Calculated properties

crystal & symmetry & case & method & remark & lowest plasmon energy ħω_p (highest-conductivity or averaged polarization) [eV] \\
\hline
Mo3O7F2 & Amm2, no. 38 & - & r2SCAN, for the best-conducting or the mean polarisation & - & 1.93 \\
In3Se4 & R-3m, no. 166 & wavelength: 633, thickness: 10 & r2SCAN+rVV10, for the best-conducting or the mean polarisation & above a zero of ε1 at 1.26 eV that is too damped to count & 15.49 \\
Cs8Sb & I4/m, no. 87 & - & r2SCAN, for the best-conducting or the mean polarisation & - & 2.05 \\
AgWO3 & Pm-3m, no. 221 & - & r2SCAN, for the best-conducting or the mean polarisation & - & 2.29 \\
Ta2NbN4 & I4/mmm, no. 139 & - & r2SCAN+rVV10, for the best-conducting or the mean polarisation & above a zero of ε1 at 2.63 eV that is too damped to count & 15.48 \\
Sc3AsSeS & P3m1, no. 156 & - & r2SCAN+rVV10, for the best-conducting or the mean polarisation & above a zero of ε1 at 1.76 eV that is too damped to count & 18.47 \\
Cs2Au2Cd & Immm, no. 71 & - & r2SCAN, for the best-conducting or the mean polarisation & above a zero of ε1 at 2.86 eV that is too damped to count & 6.98 \\
Zn4AlO5 & I-4 & - & r2SCAN, for the best-conducting or the mean polarisation & - & 2.00 \\
Rb3C6F2 & R-3m & - & r2SCAN, for the best-conducting or the mean polarisation & - & 2.40 \\
Na2CrO2 & P-3m1, no. 164 & wavelength: 633, thickness: 10 & r2SCAN, for the best-conducting or the mean polarisation & - & 2.29 \\
Ho3AsSeS & Imm2 & - & r2SCAN+rVV10, for the best-conducting or the mean polarisation & - & 2.07 \\
AgCuZnAlS4 & I-4, no. 82 & wavelength: 1064, thickness: 10 & r2SCAN+rVV10, for the best-conducting or the mean polarisation & - & 1.45 \\
Fe2Al3Si & Fd-3m, no. 227 & - & r2SCAN, for the best-conducting or the mean polarisation & - & 20.16 \\
KHg & Pm-3m, no. 221 & - & r2SCAN+rVV10, for the best-conducting or the mean polarisation & - & 2.71 \\
NbWO4 & I41md, no. 109 & - & r2SCAN, for the best-conducting or the mean polarisation & above a zero of ε1 at 1.88 eV that is too damped to count & 11.27 \\
La3Al2I4 & P21/m, no. 11 & - & r2SCAN, for the best-conducting or the mean polarisation & above a zero of ε1 at 0.62 eV that is too damped to count & 10.58 \\
Ti3MoC3 & Cmcm, no. 63 & - & r2SCAN, for the best-conducting or the mean polarisation & above a zero of ε1 at 1.56 eV that is too damped to count & 22.65 \\
Ba4Bi3SnO12 & Im-3m & - & r2SCAN, for the best-conducting or the mean polarisation & - & 1.54 \\
TiSCl & Pmmn, no. 59 & wavelength: 633, thickness: 10 & r2SCAN, for the best-conducting or the mean polarisation & - & 1.85 \\
Mg2NiCuSnSb & R3m, no. 160 & - & r2SCAN+rVV10, for the best-conducting or the mean polarisation & above a zero of ε1 at 2.05 eV that is too damped to count & 14.83 \\
Ta2Tl2CS2 & R-3m, no. 166 & wavelength: 633, thickness: 10 & r2SCAN, for the best-conducting or the mean polarisation & above a zero of ε1 at 3.79 eV that is too damped to count & 18.79 \\
Mg2InGa4 & Imm2, no. 44 & - & r2SCAN, for the best-conducting or the mean polarisation & - & 13.08 \\
Ir3Ga3Ge4 & Im-3m & - & r2SCAN, for the best-conducting or the mean polarisation & above a zero of ε1 at 1.37 eV that is too damped to count & 19.79 \\
Na2PdSn & F-43m, no. 216 & - & r2SCAN, for the best-conducting or the mean polarisation & above a zero of ε1 at 2.44 eV that is too damped to count & 11.31 \\